Calculations on the recoil ejection of Ru from the surface of clean Ru(10-10) (kick along the outward normal to the Ru atom, which has 8 Ru-Ru bonds to the surface and is outermost, 0.92 nm² cell at 0 K, one trajectory after a recoil of 8.388 eV) with r2SCAN molecular dynamics yield a ΔE_pot at 150.46 fs of 7.40 eV and a ΔE_pot at 198.46 fs of 7.47 eV.
With r2SCAN molecular dynamics, we obtain for one impact of a neutral 15 eV Ar atom on initially clean W(110) carrying 14.2 O per square nanometre (incident along the normal, aimed at a point 0.1 Å from the middle of the widest gap between the top atoms, on a line that passes 1.47 Å from O 1.2 Å above the top and 1.59 Å from O 1.2 Å above the top, slab at 0 K, depths below the host's highest atom, negative above it) (remark: one trajectory, not a mean) a ΔE_pot at 235.3 fs of 5.43 eV.
With r2SCAN molecular dynamics, we obtain for one impact of a neutral 50 eV Ar atom on (100) surface of silicon, initially bare with p(2×2) buckled dimers, after addition of 13.5 fluorine atoms per square nanometer (incident along the normal, aimed at a point 0.1 Å from the highest Si atom, on a line that passes 1.30 Å from F 0.8 Å above the top and 1.50 Å from F 0.6 Å above the top, slab at 0 K, depths below the host's highest atom, negative above it) (remark: one trajectory, not a mean) a ΔE_pot at 0.8 fs of -0.03 eV, a ΔE_pot at 5 fs of 0.15 eV, a ΔE_pot at 9.2 fs of 1.88 eV, a ΔE_pot at 13.6 fs of 9.62 eV, a ΔE_pot at 19 fs of 25.52 eV and a ΔE_pot at 20.2 fs of 23.02 eV.
Calculations on the recoil ejection of MoBr from the surface of Br/Mo(110) at a coverage of 4.8 atoms/nm² (kick along the outward normal to the group MoBr as a whole with ligands that it shared with its neighbours, which has 10 Mo-Mo and 2 Br-Mo bonds to the surface and whose Mo lies 2.13 Å below the highest atom, 0.84 nm² cell at 0 K, one trajectory after a recoil of 9.63 eV) with r2SCAN molecular dynamics yield a ΔE_pot at 16.52 fs of 1.17 eV, a ΔE_pot at 34.82 fs of 2.73 eV, a ΔE_pot at 55.21 fs of 4.02 eV, a ΔE_pot at 74.14 fs of 4.90 eV, a ΔE_pot at 103.08 fs of 6.04 eV and a ΔE_pot at 132.84 fs of 6.79 eV.
With r2SCAN molecular dynamics, we obtain for the recoil ejection of AlCl from the surface of Cl/Al(110) at a coverage of 13.3 atoms/nm² (kick along the outward normal to the group fragment of 1 Al and 1 Cl as a whole with ligands that it shared with its neighbours, which has 6 Al-Al and 1 Cl-Al bonds to the surface and whose Al lies 5.69 Å below the highest atom, 0.90 nm² cell at 0 K, one trajectory after a recoil of 6.039 eV) (remark: may be off, as the trajectory didn't conserve energy well) a ΔE_pot at 202.88 fs of 3.55 eV, a ΔE_pot at 245.74 fs of 4.19 eV, a ΔE_pot at 311.96 fs of 4.31 eV, a ΔE_pot at 397.67 fs of 3.89 eV, a ΔE_pot at 471.69 fs of 3.93 eV and a ΔE_pot at 534.02 fs of 4.06 eV.
With r2SCAN molecular dynamics, we obtain for the recoil ejection of GaF from the surface of GaN(10-10) with F on all top-layer Ga sites and H on all top-layer N sites, one atom per site (kick along the outward normal to the group GaF as a whole, which has 3 Ga-N bonds to the surface and whose Ga lies 1.60 Å below the highest atom, 0.99 nm² cell at 0 K, one trajectory after a recoil of 11.17 eV) a ΔE_pot at 11.8 fs of 1.31 eV, a ΔE_pot at 22.3 fs of 3.30 eV, a ΔE_pot at 35.8 fs of 5.71 eV, a ΔE_pot at 53.8 fs of 7.17 eV, a ΔE_pot at 77.8 fs of 8.34 eV and a ΔE_pot at 115.3 fs of 8.34 eV.
Calculations on one impact of a neutral 25 eV Ar atom on α-quartz SiO2(0001) slab carrying 9.7 geminal silanols per nm², onto which 5.6 HCl per nm² were placed (incident along the normal, aimed at a point 0.1 Å from the highest Si atom, on a line that passes 1.22 Å from Cl 0.6 Å above the top and 0.10 Å from Si 1.1 Å below the top, slab at 0 K, depths below the host's highest atom, negative above it) with r2SCAN molecular dynamics (remark: the total energy wasn't well conserved; one trajectory, not a mean) yield a ΔE_pot at 35.9 fs of 5.30 eV, a ΔE_pot at 47.9 fs of 7.51 eV, a ΔE_pot at 94.4 fs of 15.15 eV, a ΔE_pot at 170.9 fs of 11.50 eV, a ΔE_pot at 212 fs of 10.96 eV and a ΔE_pot at 289.3 fs of 8.77 eV.
With r2SCAN molecular dynamics, we obtain for the recoil ejection of Cu from the surface of H/Cu(111) at a coverage of 9.1 atoms/nm² (kick along the outward normal to the Cu atom, which has 9 Cu-Cu and 2 Cu-H bonds to the surface and lies 0.93 Å below the highest atom, 0.66 nm² cell at 0 K, one trajectory after a recoil of 5.27 eV) a ΔE_pot at 13.99 fs of 0.28 eV, a ΔE_pot at 27.19 fs of 0.74 eV, a ΔE_pot at 40.39 fs of 1.41 eV, a ΔE_pot at 55.79 fs of 2.30 eV, a ΔE_pot at 73.39 fs of 3.24 eV and a ΔE_pot at 97.59 fs of 4.21 eV.
Calculations on one impact of a neutral 35 eV Ar atom on unsupported monolayer h-BN (incident along the normal, aimed at a point 0.1 Å from the middle of the widest gap between the top atoms, on a line that passes 1.35 Å from N at the top and 1.38 Å from B at the top, slab at 0 K, depths below the host's highest atom, negative above it) with r2SCAN molecular dynamics (remark: one trajectory, not a mean) yield a ΔE_pot at 66.9 fs of 16.14 eV, a ΔE_pot at 92.5 fs of 16.50 eV, a ΔE_pot at 114.2 fs of 16.52 eV and a ΔE_pot at 154.6 fs of 14.61 eV.
With r2SCAN molecular dynamics, we obtain for the recoil ejection of Hf from the surface of initially bare monoclinic HfO2(-111), then modified (O replaced by 2 Cl: 3.1 per nm²) (kick along the outward normal to the Hf atom, which has 5 Hf-O and 1 Hf-Cl bonds to the surface and lies 2.63 Å below the highest atom, 1.31 nm² cell at 0 K, one trajectory after a recoil of 22.56 eV) (remark: may be off, as the trajectory didn't conserve energy well) a ΔE_pot at 456.04 fs of 16.27 eV.
Calculations on one impact of a neutral 75 eV Ar atom on reconstructed adsorbate-free β-Si3N4(0001) (incident along the normal, aimed at a point 0.1 Å from the highest Si atom, on a line that passes 0.10 Å from Si 0.6 Å below the top and 1.66 Å from N at the top, slab at 0 K, depths below the host's highest atom, negative above it) with r2SCAN molecular dynamics (remark: one trajectory, not a mean) yield a ΔE_pot at 254.3 fs of 18.74 eV.
With r2SCAN molecular dynamics, we obtain for the recoil ejection of O from the surface of bare α-Al2O3 (0001) slab (kick 50° from the outward normal at a random open azimuth to the O atom, which has 3 O-Al bonds to the surface and lies 0.14 Å below the highest atom, 1.37 nm² cell at 0 K, one trajectory after a recoil of 15.08 eV) a ΔE_pot at 6.21 fs of 2.57 eV, a ΔE_pot at 12.51 fs of 5.78 eV, a ΔE_pot at 19.26 fs of 7.84 eV, a ΔE_pot at 26.87 fs of 8.60 eV, a ΔE_pot at 35.14 fs of 9.17 eV and a ΔE_pot at 42.84 fs of 9.55 eV.
Calculations on the recoil ejection of Mo from the surface of monolayer MoS2 with Cl substituting for S at 2.9 per nm² (kick along the outward normal to the Mo atom, which has 4 Mo-S and 2 Mo-Cl bonds to the surface and lies 1.90 Å below the highest atom, 1.40 nm² cell at 0 K, one trajectory after a recoil of 12.14 eV) with r2SCAN molecular dynamics yield a ΔE_pot at 10.57 fs of 2.35 eV, a ΔE_pot at 24.7 fs of 5.30 eV, a ΔE_pot at 45.03 fs of 6.11 eV, a ΔE_pot at 69.27 fs of 7.48 eV, a ΔE_pot at 94.61 fs of 7.49 eV and a ΔE_pot at 115.48 fs of 7.06 eV.
Calculations on the recoil ejection of N from the surface of bare β-Mo2N(001) (kick along the outward normal to the N atom, which has 5 N-Mo bonds to the surface and is outermost, 1.44 nm² cell at 0 K, one trajectory after a recoil of 8.748 eV) with r2SCAN molecular dynamics yield a ΔE_pot at 5 fs of 1.02 eV, a ΔE_pot at 10.57 fs of 3.18 eV, a ΔE_pot at 16.21 fs of 5.24 eV, a ΔE_pot at 25.56 fs of 7.00 eV, a ΔE_pot at 39.62 fs of 7.83 eV and a ΔE_pot at 56.46 fs of 8.09 eV.
With r2SCAN molecular dynamics, we obtain for one impact of a neutral 15 eV Ar atom on Si0.5Ge0.5(100)-(2×1), with one Cl on each dimer atom (incident along the normal, aimed at a point 0.1 Å from the highest Si atom, on a line that passes 0.64 Å from Cl 1.9 Å above the top and 0.10 Å from Si at the top, slab at 0 K, depths below the host's highest atom, negative above it) (remark: one trajectory, not a mean) a ΔE_pot at 60 fs of 3.73 eV, a ΔE_pot at 98.3 fs of 8.88 eV, a ΔE_pot at 182.3 fs of 10.41 eV, a ΔE_pot at 266.3 fs of 8.28 eV, a ΔE_pot at 350.3 fs of 6.82 eV and a ΔE_pot at 434.3 fs of 7.55 eV.
With r2SCAN molecular dynamics, we obtain for the recoil ejection of O from the surface of fluorinated rutile SnO2(110), with 4.7 terminal F and 4.7 bridging F per nm² (kick along the outward normal to the O atom, which has 3 O-Sn bonds to the surface and lies 2.02 Å below the highest atom, 1.29 nm² cell at 0 K, one trajectory after a recoil of 9.171 eV) a ΔE_pot at 71.14 fs of 7.72 eV.
Calculations on the recoil ejection of N from the surface of initially bare TiN(100), then modified (N replaced by 3 Cl: 2.8 per nm²) (kick along the outward normal to the N atom, which has 4 N-Ti bonds to the surface and lies 2.65 Å below the highest atom, 0.71 nm² cell at 0 K, one trajectory after a recoil of 11.79 eV) with r2SCAN molecular dynamics yield a ΔE_pot at 4.3 fs of 1.18 eV, a ΔE_pot at 9.02 fs of 3.95 eV, a ΔE_pot at 13.7 fs of 6.30 eV, a ΔE_pot at 20.72 fs of 8.22 eV, a ΔE_pot at 29.36 fs of 8.67 eV and a ΔE_pot at 44.13 fs of 9.28 eV.
With r2SCAN molecular dynamics, we obtain for the recoil ejection of GaCl from the surface of surface of amorphous InGaZnO4, initially bare, with 7.7 HCl per nm² added (kick along the outward normal to the group GaCl as a whole with ligands that it shared with its neighbours, which has 3 Ga-O, 1 Ga-Cl and 1 Cl-Zn bonds to the surface and whose Ga lies 4.11 Å below the highest atom, 1.16 nm² cell at 0 K, one trajectory after a recoil of 12.54 eV) (remark: may be off, as the trajectory didn't conserve energy well; a learned potential made the glass) a ΔE_pot at 380.26 fs of 9.06 eV and a ΔE_pot at 441.58 fs of 8.25 eV.
Calculations on one impact of a neutral 15 eV Ar atom on WSe2 (monolayer) (incident along the normal, on a line that passes 0.51 Å from Se at the top and 1.48 Å from W 1.7 Å below the top, slab at 0 K, depths below the host's highest atom, negative above it) with r2SCAN molecular dynamics (remark: one trajectory, not a mean) yield a ΔE_pot at 1.3 fs of -0.01 eV, a ΔE_pot at 8.9 fs of 0.07 eV, a ΔE_pot at 16.6 fs of 0.88 eV, a ΔE_pot at 24.9 fs of 5.15 eV, a ΔE_pot at 31.3 fs of 9.66 eV and a ΔE_pot at 40.8 fs of 6.63 eV.
Calculations on the recoil ejection of GeBr from the surface of initially bare Ge(100), with buckled dimers (p(2×2)), then modified (added HBr: 0.8 per nm²) (kick along the outward normal to the group GeBr as a whole, which has 3 Ge-Ge bonds to the surface and whose Ge lies 2.23 Å below the highest atom, 1.28 nm² cell at 0 K, one trajectory after a recoil of 7.327 eV) with r2SCAN molecular dynamics yield a ΔE_pot at 181.19 fs of 5.50 eV, a ΔE_pot at 225.19 fs of 5.56 eV and a ΔE_pot at 275.79 fs of 5.70 eV.